[MACE-MPA-0 (machine-learned potential)] NbTiN2 in P-6m2, hexagonal, neutral point defect V(N), 36 atoms per supercell, pure elements as reference: energy of formation = 2.2 eV
[PET-OMat-S (machine-learned potential)] Nb4C3 in R-3m, neutral C vacancy (site 2 of 2), 28-atom cell, Nb-rich: energy of formation = -0.6 eV
[r²SCAN+D3(BJ)-ATM] Ta3NbN4O4 in Cm, neutral N vacancy (next to 2 Ta), 36-atom cell, from the pure elements (remark: doubtful: it includes the strain energy of another functional's geometry): energy of formation = 4.0 eV
[PBE] Nb2GaC in P63/mmc, neutral H interstitial, 32-atom cell, from the pure elements (remark: doubtful: it includes the strain energy of another functional's geometry): energy of formation = 0.5 eV
[r²SCAN] ZnMg4O5 in C2/m, monoclinic, neutral point defect Zn(Mg) (site 2 of 2), 30 atoms per supercell, pure elements as reference: energy of formation = 3.0 eV
[r²SCAN] Mg3NiF8 in P2/m, neutral H interstitial, 24-atom cell, from the pure elements (remark: doubtful: it includes the strain energy of another functional's geometry): energy of formation = 2.8 eV
[SevenNet-l3i5+D3(BJ) (machine-learned potential)] MgCdZnO3 in P21/m, neutral F interstitial, 24-atom cell, from the pure elements (remark: doubtful: the cell, or its vacuum, may be too small for this result): energy of formation = 0.8 eV
[LDA] zinc blende cadmium(II) oxide, neutral point defect V(O), 32-site supercell, μ_O at the O-rich limit (remark: doubtful: it includes the strain energy of another functional's geometry): energy of formation = 3.6 eV